Calculated properties

| compound | space group | case | method | remark | result |
|---|---|---|---|---|---|
| a bilayer of GaSe-type Ga2SeTe (Te-Ga-Ga-Se from the bottom) on ZrSe2 in AbC AccA stacking | - | sites lettered from the bottom, anions in capitals, strained to a common lattice | rev-vdW-DF2 | not checked against measurements; rough, as the gap is nearly or fully closed | valence band maximum relative to the vacuum above -5.298 eV; conduction band minimum relative to the vacuum above -5.298 eV |
| the reaction Cu(dmap)2* → Cu(dmap)* + dmap* on Al-terminated θ-CuAl2(001) precovered with 16.4 H per nm² | - | 1.83 nm² cell, dmap: 1-dimethylamino-2-propoxide | rev-vdW-DF2 | the surface itself rearranges; the layer rearranges into a higher form than its reference, and a lower one may exist; may include a further rebuilding of the surface | Cu-O distance in the transition state (breaking bond) 2.43 Å; magnitude of the transition state's imaginary frequency (rigid slab) 31 cm-1; net Bader charge on the adsorbate in the transition state -1.89 e; zero-point correction to the forward barrier -0.01 eV |
| fluorinated (-111) surface of monoclinic ZrO₂ with 18.0 F atoms per nm² | - | reaction Zr* + 4 F* + 2 PEt3(g) → Zr vacancy + ZrF4(PEt3)2(g) at a top Zr atom (originally bonded to 6 F; already out on the surface, 6.4 Å from its lattice site), reconstructed surface, 1.33 nm² cell | ωB97M-V//r2SCAN+rVV10 | not checked against measurements; the surface has many rebuilt forms, and lower ones may exist; the surface is metastable, as it has a lower form | overall reaction energy per atom removed 0.74 eV |
| low-density a-InGaZnO₄ (ρ = 4.75 g/cm³) | - | O atom (bonded to 2 In and 1 Zn; 3.00 Å from the defect) at two interstitial H from a split H2 (charge 0; as one H on metal and a hydroxyl; the metals nearest to either H are In at 1.7 Å, Zn at 2.4 Å, Zn at 2.4 Å, In at 2.8 Å and Zn at 3.4 Å) | LAK on r2SCAN geometries | such values missed their lab check; a learned potential made the glass; the structure isn't a minimum in HSE06 | quadrupole coupling C_Q of ¹⁷O 3.55 MHz |
| pristine surface of amorphous Al₂O₃ | - | surface Al atom (bonded to 3 O, and to O of the adsorbate; 0.6 Å below the adsorbate-free surface's top heavy atom) beside reacted EtOH (split into C2H5O (on Al) and H (on O)), θ = 0.90 nm⁻² | HSE06 ΔSCF on r2SCAN+rVV10 geometries | one small patch, and a learned potential made the glass; other products may be lower | core-level Al 2p3/2 binding-energy shift (relative to the substrate's own line) -0.03 eV |
| tetragonal TiPbO₃ | P4mm | point defect Er(Ti), each chemical potential set to the energy per atom of the pure element | rev-vdW-DF2 with HSE06 band edges | the guest's 4f shell is frozen; not checked against measurements | formation energy with Fermi level in mid gap 0.43 eV; most stable charge with Fermi level in mid gap -1 e |
| amorphous In-Ga-Zn oxide (In:Ga:Zn = 1:3:6) | - | O atom (bonded to 1 Ga and 3 Zn at 1.88 to 2.10 Å), defect-free, quenched sample 7 | LAK on r2SCAN geometries | such values missed their lab check; a learned potential made the glass; the sign means little, as η is near 1 | quadrupole coupling C_Q of ¹⁷O -1.77 MHz |
| gas-phase reaction between Sn(CH₃)₄ and OH yielding Sn(CH₂)(CH₃)₃ and H₂O by abstraction | - | - | r2SCAN-D4//ωB97X-D3(BJ) | - | reaction enthalpy at 298 K -68.3 kJ/mol |